Calculations on the neutral point defect Va_Ir in CuIr₂Sc₃ (space group #65) (24-atom supercell) with DFT-LDA yield a density of states within about 0.4 eV of the Fermi level of 0.603 states/eV per atom.

With r2SCAN+D3(BJ), we obtain for Br₄ICl₃ (space group #44) a mean distance from I to its 2 nearest neighbours of 2.582 Å.

With r2SCAN meta-GGA, we obtain for Cs2Rb2RhO4 (space group Cm) an energy of formation of -1.31 eV/atom.

Calculations on a (11-20) slab of GaYGe (space group #156) (10.3 Å thin film) with HISS (remark: doubtful: the cell's symmetry or starting geometry may have kept it from a lower structure) yield a density of states within about 0.2 eV of the Fermi level of 0.295 states/eV per atom.

Calculations on the neutral point defect La_Ru (7-fold site) in Pt₂Ru₃La₈ (space group #2) (26-atom supercell) with r2SCAN meta-GGA (remark: doubtful: the result may have an error that comes from the set-up or the analysis) yield a mean outward shift of the defect site's first shell of neighbours of 0.400 Å.

Calculations on the point defect Fe_Ti in Au₂Ti (space group #139) (1 out of 9) with r2SCAN meta-GGA yield a density of states within about 0.4 eV of the Fermi level of 0.541 states/eV per atom, a spin polarisation near the Fermi level of 21.37 % and a largest spin moment on one atom of 3.465 μB.

With DFT-LDA, we obtain for a (100) slab of ZrMn₂Ge₂ (space group #139) (5.6 Å thin film) (remark: doubtful) a density of states within about 0.2 eV of the Fermi level of 1.065 states/eV per atom.

With DFT (PBEsol), we obtain for a (100) film of SrScIn (about 7 Å thick (on the ordered crystal's own axes), with Mg for the outermost In) a work function of 3.01 eV.

Calculations on a (11-20) slab of NiCo₂La₆ (space group #162) (10.3 Å thin film) with mBEEF yield a work function of 2.60 eV.

With PET-OMat-S (machine-learned potential), we obtain for the neutral point defect Mn_Pd in Cu₄PdMn (space group #216) (24-atom supercell, referenced to the pure elements) a defect formation energy of 1.15 eV.

With HSE06 hybrid DFT, we obtain for Hg₄Cd₁₂PS₁₅ (space group #44) a computed widest gap near the Fermi level of 1.032 eV and a computed gap between filled and empty levels of 0.000 eV.

With HSE06 hybrid DFT, we obtain for SnPbS₃ (space group #62) a computed band gap of 1.49 eV. Experimentally, it has a band gap of 1.05 eV (orthorhombic).

With HSE06 hybrid DFT, we obtain for a (110) slab of Zn₄Ba₃Ge₂ (space group #12) (12.4 Å thin film) (remark: doubtful: it includes the strain energy of another functional's geometry) a surface energy of 0.75 J/m2.

With r2SCAN meta-GGA, we obtain for Zn substituting for Pt (next to 2 In and 10 Pt) in Pt5In (space group P-62m) (1 in 30) a substitution energy of -0.99 eV.

With r2SCAN meta-GGA, we obtain for the point defect Ge_Ga in GaIr₂Ca₃ (space group #167) (1 out of 4) a density of states within about 0.4 eV of the Fermi level of 0.502 states/eV per atom.

Calculations on PtSSe (space group #166) with HSE06+D3 yield a lattice constant a of 3.607 Å, a lattice constant c of 32.49 Å, a density of 8.329 g/cm³, a mean distance to the nearest neighbour of 2.421 Å and a mean spacing of the layers of 5.416 Å.

With DFT-LDA, we obtain for WMoNb₂Se₈ (space group #25) a density of states within about 0.4 eV of the Fermi level of 0.542 states/eV per atom.

With HSE06 hybrid DFT, we obtain for VRbCsF₂Br₄ (space group #119) a density of 3.506 g/cm³, a mean distance to the nearest neighbour of 2.530 Å, a lattice constant a of 7.747 Å, a lattice constant c of 9.893 Å, a mean distance from Rb to its 12 nearest neighbours of 3.777 Å and a mean distance from Cs to its 12 nearest neighbours of 3.777 Å.

Calculations on a (001)-oriented film of GaHg₂CsSe₄ (~9 Å thick, indexed on the ordered crystal's axes, outermost Hg replaced by Cu) with HSE06 hybrid DFT (remark: doubtful: a missing or small moment may come from starting with too little spin, or none) yield a net moment of 0.00 μB/atom.

With TASK, we obtain for the neutral point defect Nb_Hf in VNb₂HfC₄ (space group #139) (32-atom supercell) a density of states within about 0.4 eV of the Fermi level of 0.400 states/eV per atom.

With HISS, we obtain for a (11-20) slab of ReZnF₆ (space group #148) (12.9 Å thin film) a computed band gap of 4.06 eV.

With r2SCAN meta-GGA, we obtain for GaAl₃Ba₆Ge₂Si₂ (space group #1) a mean distance from Ga to its 3 nearest neighbours of 2.560 Å.

With HSE06 hybrid DFT, we obtain for a sheet of PbAt2 (space group P63mc) (2 layers) a mean electron mass of 0.19 m_e.

With r2SCAN meta-GGA, we obtain for the point defect Cl_S (site 2 of 3) in β-lanthanum disulfide (1 out of 32) a lattice constant a of 8.197 Å, a lattice constant b of 16.54 Å, a lattice constant c of 4.123 Å, a mean distance from the doped site to its nearest neighbour of 2.960 Å and a change in volume per atom of -0.200 %.

With r2SCAN meta-GGA, we obtain for the (101) surface of Zr5Mo (space group P4/mmm) (9.5 Å film) a density of states within about 0.2 eV of the Fermi level of 1.402 states/eV per atom.

With GAM, we obtain for InAlSc₂N₄ (space group #6) a mean electronic relative permittivity of 6.117 and a long-wavelength refractive index (mean over directions) of 2.473.

Calculations on a (101) slab of Al₅Ir₄Ta (space group #123) (8.7 Å thin film) with r2SCAN+SOC yield a density of states within about 0.2 eV of the Fermi level of 0.394 states/eV per atom.

With PET-MAD-S 1.6 (machine-learned potential), we obtain for ZnCu₂GeTeSe₃ (space group #8) a transverse speed of sound in a polycrystal of 2.148 km/s and an elastic Debye temperature of 251.1 K.

Calculations on LiRbCsSb (space group #11) with vdW-DF-C09 (remark: doubtful: it includes the strain energy of another functional's geometry) yield an energy of formation of -0.60 eV/atom.

With r2SCAN+rVV10, we obtain for Co₆TiP₄ (space group #187) a density of states within about 0.4 eV of the Fermi level of 0.752 states/eV per atom.

Calculations on AlGa3P2As2 (space group P-1) with PET-OMAD-S (machine-learned potential) yield a volume of 21.7 Å³/atom.

Calculations on PdMnTe₄ (space group #12) with DFT (PBEsol) yield a lattice constant a of 12.75 Å, a lattice constant b of 3.887 Å, a lattice constant c of 6.870 Å, a density of 7.745 g/cm³, a mean distance to the nearest neighbour of 2.633 Å and a β of the conventional cell of 122.2 °.